First-principles data

Compound  Space group  Method  Result
Nb5Ta4Co  P4/mmm  SevenNet-l3i5 (machine-learned potential)  G_Hill 18.75 GPa; modulus of elasticity (Hill average) 54.42 GPa; elastic modulus C11 236.1 GPa; elastic modulus C12 159.3 GPa; elastic modulus C13 159.3 GPa; elastic modulus C33 236.0 GPa
Cd8S5SeTe2  P2/m  MACE-MPA-0 (machine-learned potential)  formation energy per atom -0.42 eV/atom